NbMo2SSe5 (Cm); r2SCAN+D3(BJ); average bond length from Mo to its 6 closest atoms: 2.522 Å
monoclinic Mo₂VSe₅Te (Cm, No. 8); r2SCAN+D3(BJ); average bond length from Mo to its 6 closest atoms: 2.559 Å
HfMoS2TeSe (Imm2); DFT (r2SCAN); average bond length from Mo to its 6 closest atoms: 2.572 Å
monoclinic BaMo₂O₆ (C2/m, No. 12); DFT (r2SCAN); average bond length from Mo to its 6 closest atoms: 1.990 Å
monoclinic NbMoAs₃ (Cm, No. 8); DFT (r2SCAN); average bond length from Mo to its 6 closest atoms: 2.578 Å; average bond length from Nb to its 6 closest atoms: 2.615 Å